Calculated properties

When monoclinic Ga2N5Sc3 (C2/m, #12) (under biaxial strain of -0.75% in the (001) plane) is calculated with WC, the directionally averaged hole effective mass (harmonic mean) is 0.468 m0.
We ran DFT-LDA on SrAs2O6 (P-31m) and found that its atomic volume is 12 Å³/atom.
We ran r2SCAN+D3(BJ) on monoclinic Mo4S5Se3 (Cm, #8) (under biaxial strain of -3.6% in the (100) plane) and found that its a-axis lattice constant is 26.18 Å, its lattice parameter b is 3.102 Å, its length of lattice vector c is 5.365 Å, its crystal density is 6.072 g cm⁻³, its nearest-neighbor distance averaged over all atoms is 2.406 Å and its shortest bond length from Mo to its first coordination sphere is 2.369 Å.
When trigonal AlN3ScY (P3m1, #156) is calculated with DFT (PBEsol), the compression modulus is 203 GPa.